P21/c monoclinic phase of Hf₀.₇₅Zr₀.₂₅O₂ with Ge dopants occupying 6.25% of cation sites, fully relaxed, single Hf₂₃Zr₇Ge₂O₆₄ SQS by r²SCAN+rVV10 → mean Z* of Ge 4.42 e, mean Z* of Hf 5.14 e, mean Z* of Zr 5.24 e, mean Z* of O -2.56 e